DFT results

[DD-PBE0 on r²SCAN geometries] Ca interstitial in amorphous SiOCN with an H content of 11%, q = 0, mean over supercells (remark: not checked against measurements; the glass is a bond-switching model): migration barrier over 10 Å from the lowest-energy site = 2.16 eV
[PBEsol ΔSCF on r²SCAN+rVV10 geometries] partially F-terminated AlN(0001) (three F to every four top Al atoms), C atom (bonded to 2 H, O and C) of intact adsorbed EtOH, θ = 1.00 nm⁻² (remark: its lab check passed, but had no case like this; the slab has an unscreened polarization field; the slab's own field lowers the top's lines by roughly 0.55 eV against the substrate's; a bond of the surface opens): C 1s binding energy (referenced to the vacuum level of the adsorbate-free surface, calibrated to one measured line) = 292.56 eV
[r²SCAN with HSE06 band edges] rhombohedral barium titanate, point defect Pt_{i}, dopant-favourable growth limit, μ_Pt − μ_Pt(elemental) = 0 eV (remark: a lower state may be missing; not checked against measurements): defect formation energy of the +4 charge state for E_F at the valence band edge = -1.60 eV, defect formation energy of the +3 charge state for E_F at the valence band edge = -0.88 eV, defect formation energy of the +2 charge state for E_F at the valence band edge = 0.15 eV, midgap formation energy = 4.11 eV
[r²SCAN on r²SCAN+rVV10 geometries] Ir(111), with a quarter layer of O in fcc hollows (2×2), surface O atom (bonded to Ir, and to C of the adsorbate; 0.7 Å above the adsorbate-free surface's top heavy atom) beside reacted Co(CO)3(NO) (split into C2CoNO3 (on Ir) and CO (on Ir and O)), coverage 0.98 per nm² (remark: other products may be lower): net Bader charge of the oxygen atom in the ground state = -1.05 e, Bader charge of O with the core hole (hole charge included) = -0.70 e
[DD-r²SCAN] zinc-blende GaP [F-43m], Zn on Ga's site next to a vacancy of P, in its lowest form at each charge (remark: not checked against measurements): relaxation volume of the defect with charge 0 = -8.5 Å^3, biaxial strain coefficient of the defect formation energy ((001) plane, tensile positive), lowest value over all orientations, charge state 0 = 32 meV/%, upper bound over defect orientations of the formation energy change per unit tensile biaxial strain in the (001) plane, defect charge 0 = 100 meV/%, rate of change of the formation energy with uniaxial-stress tensile strain along [110], q = 0, lowest value over orientations = 5 meV/%, strain sensitivity of the defect formation energy under [110] uniaxial tensile stress, signed maximum over orientations (q = 0) = 93 meV/%
[r²SCAN] amorphous In-Ga-Zn-O (In:Ga:Zn = 3:1:1), O atom (bonded to 3 In and 1 Ga; to 2 In and 1 Ga without the defect; 3.15 Å from the defect) at interstitial H (charge -1; as a hydroxyl; nearest metals Zn at 2.3 Å, In at 2.4 Å, In at 2.5 Å, In at 3.0 Å and In at 3.2 Å) (remark: not checked against measurements; a learned potential made the glass; it may ionize in a larger cell; metals trap two of the electrons, and in HSE06 such forms are almost never as stable as charge +1; without the cell's charged background, about 0.2 eV higher per unit of positive charge; with the core hole its sign may differ): ΔE_B(O 1s, initial state) with respect to the pristine-film O average = -0.34 eV, O 1s binding energy shift in the initial-state approximation, relative to the same atom without the defect = -0.01 eV
[ωB97M-V//ωB97X-D3(BJ)] the gas-phase dissociative ionization e⁻ + SbH2(NEt2) → SbH2 + NEt2⁺ (rearranged) + 2 e⁻ (remark: not checked against measurements): thermochemical threshold at 0 K = 7.05 eV
[transition-state theory on HSE06-D3(BJ)//r²SCAN+rVV10] Si0.5Ge0.5(100) with Si–OH and Ge–H on each Si–Ge dimer, placed on alternate sides of the dimer row, reaction O-H* + WF6 → O-WF5* + HF (first ligand exchange), 1.22 nm² supercell (remark: r2SCAN+rVV10 missed its lab check on barriers; one random arrangement of the alloy): log10 of the reaction rate per free site in s⁻¹ from the gas at 1 Torr and 100 °C = -0.7, log10 of the reaction rate per free site in s⁻¹ from the gas at 1 Torr and 200 °C = -0.5, log10 of the reaction rate per free site in s⁻¹ from the gas at 1 Torr and 300 °C = -0.3, log10 of the reaction rate per free site in s⁻¹ from the gas at 1 Torr and 400 °C = -0.1, log k (base 10, s⁻¹) referenced to the adsorbed state, T = 100 °C = 5.3, log k (base 10, s⁻¹) referenced to the adsorbed state, T = 200 °C = 7.0
[r²SCAN] amorphous In-Ga-Zn-O (In:Ga:Zn = 1:4:1), Ga atom (bonded to 4 O; to 5 O without the defect; 2.07 Å from the defect) at an O vacancy (charge +2; the missing O was bonded to 1 In and 2 Ga; nearest metals Ga at 2.1 Å, In at 2.1 Å, Ga at 2.6 Å, Ga at 3.0 Å and In at 3.5 Å) (remark: such values missed their lab check; a learned potential made the glass): ⁷¹Ga quadrupolar coupling constant C_Q = -19.4 MHz, EFG tensor asymmetry = 0.43
[r²SCAN] amorphous In-Ga-Zn-O (In:Ga:Zn = 1:2:1), H atom (no metal; nearest O at 2.44 and 2.65 Å; H at 0.748 Å) at an O vacancy with two H 2.4 and 2.7 Å away (charge +1; as H2; the missing O was bonded to 1 In, 1 Ga and 1 Zn; the metals nearest to the vacant site are Ga at 2.0 Å, Zn at 2.0 Å, In at 2.9 Å, Ga at 3.1 Å and Ga at 3.2 Å) (remark: not checked against measurements; a learned potential made the glass; this form is never the stable one in HSE06): isotropic ¹H HFCC = 42.7 MHz, A_min(¹H) (hyperfine principal value of smallest magnitude) = 40.1 MHz, principal hyperfine parameter A_ii of ¹H (second largest in magnitude) = 41.8 MHz, principal hyperfine parameter A_ii of ¹H (largest in magnitude) = 46.3 MHz
[r²SCAN] amorphous Ga-Zn-O with Ga:Zn = 1:5, O atom (bonded to 1 Ga and 2 Zn; 3.60 Å from the defect) at interstitial H (charge -1; as H on metal; nearest metals Zn at 1.6 Å, Ga at 1.7 Å, Ga at 3.1 Å, Zn at 3.2 Å and Zn at 3.4 Å) (remark: such values missed their lab check; a learned potential made the glass; usually not the lowest form at this charge): ¹⁷O quadrupole coupling constant (C_Q) = 4.11 MHz, EFG tensor asymmetry = 0.68
[B3LYP-D4/C-PCM] INT3 species formed when aqueous HF2⁻ cleaves the Si-Ge bond of the SiGe cluster model SiH2(GeH3)-GeH3, 4 further explicit waters, etchant at 1 mol/L, associative path; at this point: with the bond broken and a new group on the center: distance between the central Si and the leaving Ge = 4.722 Å
[PBEsol ΔSCF on r²SCAN+rVV10 geometries] hydroxylated α-Al2O3(0001), with 15.3 bridging OH per nm², C atom (in C4H10AlO4; bonded to 3 H and Al) of the adsorbed product of the step O-AlMe(OiPr)* + O3 → O-AlMe(OCMe2-OOOH)* (earlier: AlMe2(OiPr) monomer binds at O-H and loses Me as CH4), coverage 0.73 per nm² (remark: its lab check passed, but had no case like this; the product may have lower forms): C 1s binding energy (referenced to the vacuum level of the adsorbate-free surface, calibrated to one measured line) = 287.43 eV
[DD-PBE0 on HSE06 geometries] tetragonal germanium dioxide, (Si_{Ge}–Vac_{Ge}) defect complex, charge -3, spin 1/2, about C1 symmetry, nucleus: Ge with 6 O at 1.86 to 1.91 Å, 4.37 Å from the atom with the most spin: e²qQ/h of ⁷³Ge = 17.3 MHz, net spin within the atom's Voronoi cell = 0.000 electrons
[GGA-PBEsol] Ir self-diffusion along the coincidence interface of Ir(111) with bcc Ta(110), 6:5 lattice match, 19.5° rotation, strains of 0.8% and -1.3% in Ta (remark: the same calculation in r2SCAN missed its lab check; an idealized interface; metastable, as the host can rebuild around the defect): E_f(V_Ir) = 1.70 eV
[HSE06-D3(BJ)//r²SCAN+rVV10] otherwise H-covered diamond(001)-2×1, reaction NH2* → NH2(g) (desorption of a radical) at a surface C atom, a neighbouring C bears H, 1.01 nm² cell (remark: not checked against measurements): desorption energy = 4.08 eV
[r²SCAN+rVV10//rev-vdW-DF2] the reaction Rh(EtCp)(chd)* → Rh(EtCp)* + chd* on Rh(111) precovered with 10.2 H per nm², 1.57 nm² cell, chd: 1,3-cyclohexadiene (remark: the same calculation in rev-vdW-DF2 missed its lab check on clean surfaces' barriers; the energy of spin polarization is rev-vdW-DF2's; DFT didn't follow the whole path; the slab's lower magnetic state isn't used): activation energy (E_a) relative to the adsorbed reactant state = 2.11 eV, transition-state level on the energy profile, with the gas-phase reactant as zero = 0.47 eV
[harmonic transition-state theory on r²SCAN+rVV10//rev-vdW-DF2] loss of one H atom from adsorbed N2H4 to the Mo(321) surface, leaving NH2NH* and H*, at a N(CH3)2 precoverage of 3.6 per nm², supercell area of 1.11 nm² (remark: the same calculation in rev-vdW-DF2 missed its lab check on clean surfaces' barriers; any barrier to entering the layer is left out): log10 of the probability of reaction per impinging gas molecule at 300 °C, provided the layer does not block it = 0.0
[HSE06 on r²SCAN+rVV10 geometries] wz-Al0.75Sc0.25N:Zn,Hf with 4.17% Zn and 4.17% Hf as percentages of all cation sites, zero external stress, single Al32Sc12Hf2Zn2N48 SQS cell, concerted ferroelectric switching via layered hexagonal geometry: calculated band gap E_g (at the transition state) = 3.06 eV
[HSE06-D3(BJ)//r²SCAN+rVV10] NiF2 bulk [P42/mnm], etch reaction NiF2(s) + NH3(g) → NiF2(NH3)(g) (remark: only r2SCAN+rVV10 has a lab check's verdict): ΔE_overall per atom removed = 1.98 eV
[r²SCAN] amorphous In-Zn-O with In:Zn = 5:1, O atom (bonded to 4 In; 3.01 Å from the defect) at an O vacancy holding two H (charge 0; as two H on metals; the missing O was bonded to 3 In; nearest metals In at 2.0 Å, In at 2.1 Å, In at 2.2 Å, In at 3.3 Å and Zn at 3.3 Å) (remark: not checked against measurements; a learned potential made the glass; with the core hole its sign may differ): ΔE_B(O 1s, initial state) with respect to the pristine-film O average = 0.07 eV, O 1s binding energy shift in the initial-state approximation, relative to the same atom without the defect = 0.05 eV
[HISS] C_O near the a-SiO2/a-InGaZnO4 interface, distance from interface 2 into the amorphous InGaZnO4: 2.5 Å (remark: one site in one model; a metastable level in HSE06; includes a wider rearrangement of the stack; its depth differs with its charge; the same calculation in HSE06 missed its lab check): -1/-2 CTL referenced to the VBM of amorphous InGaZnO4 = 2.28 eV
[PBEsol ΔSCF on HSE06 geometries] nitrided SiO2 on Si0.75Ge0.25(110) biaxially strained to Si, O atom (bonded to 2 Si at 1.62 Å with an angle of 128°; 3.1 Å from the defect's centre; 2.1 Å into the amorphous SiO2 from the interface) at an N dangling bond (backed by two Si) with O in place of the N (charge 0; 0.1 Å into the amorphous SiO2 from the interface) in a stack (remark: atoms' shifts narrowly missed their lab check; one small model of the interface): O 1s binding energy shift relative to the average inside the defect-free amorphous SiO2 = -0.34 eV, initial-state term of the O 1s XPS chemical shift, measured from the mean peak position within the amorphous SiO2 layer of the model without the defect = -0.09 eV, O 1s CLS, screening part (ref. mean line inside defect-free a-SiO2) = -0.25 eV
[r²SCAN] amorphous In-Ga-O with In:Ga = 1:2, O atom (bonded to 1 In and 2 Ga; 3.96 Å from the defect) at an O vacancy (charge +2; the missing O was bonded to 3 Ga; nearest metals Ga at 2.2 Å, Ga at 2.6 Å, Ga at 2.6 Å, Ga at 3.1 Å and Ga at 3.2 Å) (remark: such values missed their lab check; a learned potential made the glass; includes a lasting rearrangement of the glass): ¹⁷O quadrupole coupling constant (C_Q) = 4.95 MHz, EFG tensor asymmetry = 0.16